Simulation summary

Si: the Si(001) surface with 2 B and 4 H added, structure 76dc1f by PBEsol -> energy difference ΔE with respect to the starting configuration -0.49 eV